We ran DFT-r2SCAN on Ba3Pd3Zn (C2/m) and found that its DOS(E_F) is 0.36 per eV per atom. We ran r2SCAN+U+rVV10 on Cs2KCr2Br7 (I4/mmm) and found that its DOS(E_F) is 0.18 per eV per atom. When ScPd2Al (P4/mmm) is calculated with DFT-r2SCAN, the DOS(E_F) is 0.48 per eV per atom. When Sm10Au3As8O10 (I4/m) is calculated with DFT-r2SCAN, the DOS(E_F) is 0.050 per eV per atom.